Simulation summary

Task: estimate the r2SCAN, of the electrons alone result for hexagonal GST124 in No. 166.
Answer: linear birefringence 1.652 and index of refraction 6.558
In the lab, GeSb2Te4 (amorphous) shows a refractive index of 4.1 (film, at 650 nm).

Task: estimate the r2SCAN, of the electrons alone, at long wavelengths result for orthorhombic Ca2 Mg1 P2 in No. 62.
Answer: linear birefringence 0.033 and index of refraction 2.687

Task: estimate the r2SCAN, of the electrons alone, at long wavelengths result for orthorhombic Cs1 Hf1 I1 O6 in No. 74.
Answer: linear birefringence 0.093 and index of refraction 1.937

Q: What does r2SCAN, of the electrons alone, at long wavelengths give for TlAsS2 in R-3m?
A: The linear birefringence is 0.038 and the index of refraction is 4.350.

Task: estimate the r2SCAN, of the electrons alone result for Sr2(CN2)F2 in P-3m1.
Answer: linear birefringence 0.182 and index of refraction 1.600

Q: What does r2SCAN, of the electrons alone give for rhombohedral Ba1 Cl1 N1 Sr1 in No. 160?
A: The linear birefringence is 0.162 and the index of refraction is 2.152.

Task: estimate the r2SCAN, of the electrons alone, at long wavelengths result for orthorhombic As2 Cs1 Pd1 Tl1 in No. 63.
Answer: linear birefringence 1.097 and index of refraction 3.943

Task: estimate the r2SCAN, of the electrons alone result for triclinic Bi2 Br7 Rb1 in No. 2.
Answer: linear birefringence 0.074 and index of refraction 2.078

Task: estimate the r2SCAN, of the electrons alone, at long wavelengths result for orthorhombic potassium tetraselenotungstate in No. 62.
Answer: linear birefringence 0.154 and index of refraction 2.244

Q: What does HSE06, of the electrons alone, at long wavelengths give for RbInO2 in R-3m?
A: The linear birefringence is 0.121 and the index of refraction is 1.900.

Task: estimate the HSE06, of the electrons alone, at long wavelengths result for tetragonal bismuth oxychloride.
Answer: linear birefringence 0.388 and index of refraction 2.215
When it is measured, the size of the birefringence is 0.03 (bismoclite, at 589 nm) and the refractive index is 2.15 (tetragonal, E0_1 type, at 589 nm).

Q: What does r2SCAN, of the electrons alone, at long wavelengths give for monoclinic F1 In1 O3 Te1 in No. 14?
A: The linear birefringence is 0.213 and the index of refraction is 1.940.